Calculated properties

We ran r²SCAN on Ba3ZnIn4 (Pmmn) and found that its C11 is 55.2 GPa, its C12 is 20.2 GPa, its C13 is 15.6 GPa, its C22 is 40.0 GPa, its C23 is 12.7 GPa and its C33 is 76.1 GPa.